First-principles data

compound & space group & theory & result \\
\hline
MgSnSi$_2$O$_6$ & C2/c, no. 15 & r2SCAN & shortest Si–O bond length 1.60 angstrom; shortest Mg–O bond length 1.95 angstrom; shortest Sn–O bond length 2.13 angstrom \\
yttrium sesquichloride (Y$_2$Cl$_3$) & C2/m, no. 12 & r2SCAN + SOC & spin-orbit-induced spin splitting in the valence band 0.00 meV; linear spin-splitting coefficient for holes 0.00 eV Å; conduction band spin-splitting energy 0.00 meV; spin-splitting parameter α of the conduction band 0.00 eV Å \\
Ca$_3$Pd$_8$In & R3m, no. 160 & r2SCAN & occupation n_4d per Pd atom 9.4; band center ε_4d − E$_F$ of occupied Pd states -2.74 eV; occupation n_5s per In atom 1.5; band center ε_5s − E$_F$ of occupied In states -5.00 eV; occupation n_5p per In atom 2.0; band center ε_5p − E$_F$ of occupied In states -3.23 eV \\
Sc$_6$AsP$_5$ & C2/m, no. 12 & r2SCAN & average interband dielectric loss factor ε″ over the 800–2500 nm band 7.8 \\
La$_2$RhPt$_4$Sn$_3$ & P-4m2, no. 115 & r2SCAN & spectral reflectance R(λ) at 450 nm 42 %; spectral reflectance R(λ) at 550 nm 48 %; spectral reflectance R(λ) at 633 nm 51 %; spectral reflectance R(λ) at 650 nm 52 % \\
Tl$_2$BaCdF$_6$ & P2$_1$/c, no. 14 & r2SCAN & mean Bader effective charge Q$_B$ of Tl 0.85 e; mean Bader effective charge Q$_B$ of Ba 1.71 e; mean Bader effective charge Q$_B$ of Cd 1.49 e; mean Bader effective charge Q$_B$ of F -0.82 e \\
RbLiGd$_2$S$_4$ & Cmcm, no. 63 & r2SCAN shifted to the HSE06 gap & E$_{onset}$ (direct absorption, α = 1/μm) 3.22 eV; calculated offset of the absorption onset above the band gap 0.40 eV; E$_{onset}$ (direct absorption, α = 10/μm) 3.71 eV; direct-transition absorption coefficient α(589 nm) 0.00 per μm; photovoltaic efficiency limit of a 0.5 μm film from direct optical transitions 2.7 % \\
IrGa4Al & I4/mcm & r2SCAN & ΔH$_f$ -0.3 eV per atom \\
C$_{14}$H$_{14}$BrF$_3$O$_2$ & P-1, no. 2 & r2SCAN+rVV10 & m$_e$* at 19° from the ab-plane normal 1.7 m₀; electron effective mass along a direction 11° from [100] 2.7 m₀; electron effective mass m* along a direction tilted 6° from the reciprocal axis b* 15 m₀ \\
Cu3InTiS4 & P21/m & r2SCAN & calculated lowest direct bandgap 1.72 eV \\
Mn$_5$Nb(PO$_4$)$_6$ & P1, no. 1 & r2SCAN+U & C11 192 GPa; C12 103 GPa; C13 86.5 GPa; C22 184 GPa; C23 80.0 GPa; C33 166 GPa \\
Cu$_3$Zn(P$_2$O$_7$)$_2$ & P2$_1$/c, no. 14 & r2SCAN+U & calculated lowest direct bandgap 2.25 eV \\
Zr$_4$Co$_2$In$_4$Sn & P2/m, no. 10 & r2SCAN & atomic volume 20 Å³/atom \\
KGdHgSe3 & Cmcm & r2SCAN+rVV10 & shortest Hg–Se bond length 2.59 angstrom; shortest Gd–Se bond length 2.92 angstrom; shortest K–Se bond length 3.31 angstrom \\
Fr$_2$Ca$_3$I$_8$ & C2/m, no. 12 & r2SCAN+rVV10 & ΔH$_f$ -1.8 eV per atom \\
HfPt$_4$Zn$_2$In & P4/mmm, no. 123 & r2SCAN & occupation n_5s per In atom 1.2; band center ε_5s − E$_F$ of occupied In states -7.32 eV; occupation n_5p per In atom 2.6; band center ε_5p − E$_F$ of occupied In states -4.65 eV \\
RbTl$_3$Np$_2$Se$_6$ & C2/m, no. 12 & r2SCAN+rVV10 & size of the spin moment per neptunium atom with spin-orbit interaction included 2.86 μ_B \\
Na3Tl3FeO8 & C2/m & r2SCAN & atomic volume 14 Å³/atom \\
C$_{12}$H$_{14}$O$_4$S & P2$_1$, no. 4 & r2SCAN+rVV10 & mean Bader atomic volume of carbon 9.7 Å³; mean Bader atomic volume of hydrogen 6.3 Å³; mean Bader atomic volume of oxygen 17.3 Å³; mean Bader atomic volume of sulfur 7.1 Å³ \\
AgAl$_3$ & P2/c, no. 13 & r2SCAN & L* value 91; CIE a* -1; b* coordinate in CIELAB colour space 1; CIELAB chroma C* 2 \\
Sc$_{10}$In$_3$Sb$_3$ & P-62m, no. 189 & r2SCAN & DOS at E$_F$ 0.51 per eV per atom \\
Y$_2$BrCl$_2$ & C2/m, no. 12 & HSE06 & calculated band gap 1.2 eV \\
MgZrTi2 & P4mm & r2SCAN & PDOS(E$_F$) of zirconium 4d orbitals per eV per atom of Zr 0.98; PDOS(E$_F$) of titanium 3d orbitals per eV per atom of Ti 0.67 \\
Sr$_3$Cu$_2$Al$_7$ & R-3m, no. 166 & r2SCAN & DOS at E$_F$ 0.39 per eV per atom \\